DFT results

gas-phase oxidative addition TaHCp2 + Cl2 → TaHCp2Cl2 by ωB97X-D3(BJ) => distance between the formerly bonded Cl atoms in the product 3.09 Å, Mayer bond order between the formerly bonded Cl atoms in the product 0.00, tantalum–chlorine separation, shorter new bond in the product 2.46 Å, Mayer bond index of the shorter new Ta–Cl bond in the product 0.95, d(Ta-Cl), longer new bond, product 2.49 Å, product-state Mayer bond order of the longer Ta-Cl bond formed 0.87